Simulation summary

rev-vdW-DF2 run on CH3CH(CH2)N(ads) on CoSi2(110) with Co/Si termination finished: sum of net atomic Bader charges over the adsorbate = -2.00 e, work function shift on adsorption at 1 adsorbate per 1.21 nm² = -0.50 eV, highest harmonic vibrational frequency of the adsorbate = 3021 cm-1